Simulation summary

- CdZn3Se4 (P-4m2), -1.5% biaxial strain in the (110) plane: DFT-PBEsol (remark: without LO-TO splitting) ω$_{max}$(Γ) 230 cm⁻¹
- Ga$_{2}$Al$_{3}$P$_{3}$As$_{2}$ (Imm2), at a pressure of 3 GPa: DFT (r2SCAN) (remark: without LO-TO splitting) ω$_{max}$(Γ) 452 cm⁻¹
- sodium metaaluminate (I-42d): DFT (r2SCAN) (remark: without LO-TO splitting) ω$_{max}$(Γ) 812 cm⁻¹
- YTi2InC (P4/mmm): hybrid DFT (HSE06) (remark: without LO-TO splitting) ω$_{max}$(Γ) 615 cm⁻¹